Computed values

When those unreacted O-H bonds that were held in place (2 per cell) around the step O-H* + O-Ru(EtCp)* → (O)2Ru* + EtCpH (earlier: Ru(EtCp)(dmpd) binds at O-H and loses dmpd as Hdmpd; dmpd = 2,4-dimethylpentadienyl) on amorphous SiO2 slab bearing 4.1 OH per square nanometer of surface (cell covering 1.5 square nanometres) is calculated with finite-field PBEsol (remark: not checked against measurements; one small patch, and a learned potential made the glass; each bond is taken as a local mode), the sum of the infrared intensities of their stretching vibrations before the step, for light polarized along the surface normal is 45 km/mol.